Sb(Mg) (next to 1 S and 3 Se) in Mg3SSeTe (P3m1) (site fraction 1/12) was studied in PBEsol, where its substitution energy E_sub equals 3.67 eV.
A (100) film of Cu3Si (about 7 Å thick, with Zn for the outermost Cu) was studied in PBEsol, where its work function φ equals 4.60 eV.